According to r2SCAN+rVV10, Sr8AsP3I4 in R-3m has a volume per atom of 34.5 Å³/atom.
According to r²SCAN, triclinic Na3V5Se10 (sodium vanadium selenide) in P1 has a ΔE_hull of 0.0 meV per atom, a crystal binding energy relative to isolated atoms of 3.95 eV/atom and a ρ_calc of 4.59 g/cm³. When Na0.6VSe2 (alloy, type I, Na0.55TiS2 type, R3m) is measured, the density is 4.76 g/cm³ (300 K, X-ray density, X-ray diffraction).